Simulation summary

| Formula | Symmetry | Method | Bulk modulus K [GPa] |
|---|---|---|---|
| CaCdPH | P63mc | PBEsol+D3(BJ)-ATM | 61 |
| trigonal MgZn5O6 | P31m | rigid-ion Morse (force field) | 145 |
| tetragonal ordered Rb1.5K0.5S | P-4m2 | BLYP | 15 |
| SnSi3 | Cmcm | DFT (PBEsol) | 76 |
| monoclinic Ba5AsP7 | Cm | PET-OMat-S (machine-learned potential) | 33 |
| rhombohedral Hg4ZnSe2Te3 | R3m | Stillinger-Weber (force field) | 48 |
| monoclinic ScInAl2N4 | Cm | DFT (PBEsol) | 213 |
| monoclinic RuNiSi2 | Cm | DFT (PBEsol) | 227 |
| CaYAgGa | F-43m | DFT (PBEsol) | 59 |
| triclinic Al2Ga2PAs2Sb | P1 | DFT (PBEsol) | 68 |
| trigonal Ag2ThBr6 | P-31m | BEEF-vdW | 12 |
| hexagonal SrCu2Al | P6_3/mmc | DFT (PBEsol) | 58 |
| hexagonal Nb4ZnGaC2 | P-6m2 | SevenNet-0 (machine-learned potential) | 146 |
| double perovskite Ba2ScTaO6 | Fm-3m | DFT (PBEsol) | 163 |
| monoclinic KAuP2 | Cm | DFT (PBEsol) | 32 |
| tetragonal HfTiMnNi | P4mm | MACE-MPA-0 (machine-learned potential) | 147 |
| trigonal Cd2MgS2Te | P3m1 | PET-OMAD-S (machine-learned potential) | 49 |
| tetragonal Ti4TaIr3 | I4/mmm | DFT (PBEsol) | 227 |
| Hf2ZrMoN4 | Pmmm | SevenNet-l3i5 (machine-learned potential) | 257 |
| orthorhombic ZnHg4SSe4 | Imm2 | Stillinger-Weber (force field) | 59 |
| tetragonal Cs2CdCl2Br2 | I4/mmm | SOGGA | 18 |
| tetragonal PdPtSn4 | P4/mmm | HSE06 hybrid DFT | 101 |
| RbNaZrF6 | P312 | DFT (PBEsol) | 20 |
| Ti3Te4 | R-3m | rVV10 | 35 |